formula, system, method, remark, result
low-density amorphous InGaZnO4 (mass density 4.75 g/cm³) containing an O_i defect, "at a site where it rests at charge 0 as a peroxide ion, with O bonded to Ga at 1.90 Å, In at 2.28 Å, and O bonded to Zn at 2.15 Å, In at 2.25 Å, In at 2.26 Å, Fermi level at the conduction band minimum, against ½O2", HSE06, "a learned potential made the glass; not checked against measurements, and a related check on crystals missed; one site in one model", charged-state formation energy (q = 0) 0.88 eV
CH3CH2CH2CH/Ir(111) adsorption system, -, RPBE//rev-vdW-DF2, the same calculation in rev-vdW-DF2 missed its lab check, formation energy ΔE_f with respect to gaseous CH4 and H2 3.53 eV
CCH2CH2CCCH2CHC/Ru(0001) adsorption system, -, optB88-vdW//rev-vdW-DF2, the same calculation in rev-vdW-DF2 missed its lab check, formation energy ΔE_f with respect to gaseous CH4 and H2 6.33 eV
NH2N/Mo(321) adsorption system, -, r2SCAN+rVV10//rev-vdW-DF2, the same calculation in rev-vdW-DF2 missed its lab check, formation energy ΔE_f with respect to gaseous NH3 and H2 -0.19 eV
CCCC on the mixed nickel/silicon-terminated NiSi (111) surface, -, optB88-vdW//rev-vdW-DF2, the same calculation in rev-vdW-DF2 missed its lab check, formation energy ΔE_f with respect to gaseous CH4 and H2 7.33 eV
B adatom on Rh(111) precovered with 13.9 F atoms per nm², simulation cell of 1.01 nm² in the surface plane, r2SCAN+rVV10//rev-vdW-DF2, the same calculation in rev-vdW-DF2 missed its lab check on clean surfaces; the slab's lower magnetic state isn't used, formation energy ΔE_f with respect to gaseous BH3 and H2 0.36 eV; shift in adsorption energy vs. the clean surface (positive if weaker) 1.79 eV
CH3N(CH3)CHC(CH3)(O)O/Cu(111) adsorption system, -, r2SCAN+rVV10//rev-vdW-DF2, the same calculation in rev-vdW-DF2 missed its lab check, "formation energy with CH4(g), NH3(g), H2O(g) and H2(g) as reference species 6.01 eV"
C2 on the Si-terminated C49-TiSi2(021) surface (a < c < b), -, RPBE//rev-vdW-DF2, the same calculation in rev-vdW-DF2 missed its lab check, formation energy ΔE_f with respect to gaseous CH4 and H2 3.94 eV
"cyclo[CH(SiI2)CHCHCHCH]/δ-Ni2Si(100), Ni-terminated (axes b < a < c)", -, optB88-vdW//rev-vdW-DF2, the same calculation in rev-vdW-DF2 missed its lab check, "formation energy with HI(g), SiH4(g), CH4(g) and H2(g) as reference species 0.93 eV"
CH3C(CH)N/Co(0001) adsorption system, -, RPBE//rev-vdW-DF2, the same calculation in rev-vdW-DF2 missed its lab check, "energy of formation from CH4(g), NH3(g) and H2(g) 4.33 eV"
CH3CC/Ni(111) adsorption system, -, optB88-vdW//rev-vdW-DF2, the same calculation in rev-vdW-DF2 missed its lab check, formation energy ΔE_f with respect to gaseous CH4 and H2 2.99 eV
"RhI* on the Si-terminated RhSi(011) surface (MnP structure type, axes b < a < c)", -, RPBE//rev-vdW-DF2, the same calculation in rev-vdW-DF2 missed its lab check, formation energy E_f with respect to solid rhodium and gaseous HI and H2 -0.95 eV